The reaction Si-H* + InCp → Si-In* + CpH (ligand exchange on a hydrogen-ended surface) on Si(100)-2×1 fully terminated by H–Si–Si–H dimers (simulation box cross-sectional area: 1.18 nm2) was studied in HSE06-D3(BJ)//r2SCAN+rVV10 with a ωB97M-V cluster correction (remark: not checked against measurements), where its energy barrier relative to the adsorbed reactants equals 1.51 eV, its ETS relative to the separated reactants equals 1.12 eV, its reverse activation energy relative to the adsorbed products equals 0.93 eV and its overall energy barrier including desorption (largest rise from any state to a subsequent one) equals 1.51 eV.